DFT results

* Cu2HgSiSeTe3 (Cm), In substituting for Hg, 1 in 4: SevenNet-0 (machine-learned potential) substitution energy -0.39 eV
* Ti8MoWRh6 (I4/mmm): r2SCAN meta-GGA formation energy -0.67 eV/atom
* Cd2HgTe3 (P-4m2), neutral Cd vacancy (V_Cd) (site 2 of 3), 24-atom cell, from the pure elements: BLYP (remark: doubtful: it includes the strain energy of another functional's geometry) formation energy 1.74 eV
* Sr2Ag2In, (101) film, about 9 Å thick (on the ordered crystal's own axes), with Ba for the outermost Sr: r2SCAN meta-GGA work function 2.26 eV
* Hf2TiPtS8 (P2/m): HSE06+D3 median energy of the optical transitions 4.526 eV
* Rh6Al2B (Fm-3m), (111) facet, 4.5 Å film: HSE06 hybrid DFT (remark: doubtful: it includes the strain energy of another functional's geometry) surface energy 2.15 J/m2
* YAuSi (P63mc), (11-20) surface, 8.5 Å film: r2SCAN+D3(BJ)-ATM+SOC (remark: doubtful) work function 3.95 eV
* Y2Ru3CoSi4 (P-4m2), neutral Co antisite on the Ru site (Co_Ru) (site 3 of 3), 30-atom cell, from the pure elements: r2SCAN+rVV10 formation energy 0.33 eV
* neptunium trihydride (P-3m1), neutral H vacancy (V_H) (site 1 of 3), 48-atom cell: HSE06 hybrid DFT density of states within about 0.4 eV of the Fermi level 0.079 states/eV per atom, spin polarisation near the Fermi level 59.14 %, net spin moment of the cell 0.999 μB, largest spin moment on one atom 3.026 μB
* YRh2B2C (I4/mmm), (100) facet, 5.6 Å film: r2SCAN+SOC density of states within about 0.2 eV of the Fermi level 0.344 states/eV per atom
* BaV2F6 (P-31m), (11-20) surface, 11.0 Å film: PBEsol+DMFT (remark: not the ground state) largest lasting moment of a d shell in the paramagnet 2.970 μB, largest instantaneous moment of a d shell 3.004 μB
* calcium carbonate (P-1), neutral C self-interstitial (C_i), 30-atom cell: HSE06 hybrid DFT calculated widest gap near the Fermi level 3.559 eV, calculated gap between filled and empty levels 3.559 eV
* cubic Laves phase NbCo2, substitutional Ga impurity at the Co site (Ga_Co), 1 in 16: r2SCAN+rVV10 density of states within about 0.4 eV of the Fermi level 1.346 states/eV per atom
* Zr12Mn2CuAu (Cmmm): PET-OMat-S (machine-learned potential) bulk modulus 100 GPa
* Fe2NiAs (I4/mmm), (100) facet, 3.5 Å film: r2SCAN meta-GGA work function 4.31 eV
* MgCdSn2O6 (R3): vdW-DF3-opt2 hole mass (harmonic mean over directions) 2.226 m_e, energy of mixing from CdSnO3 and MgSnO3 in the R-3 structure 5.899 meV/atom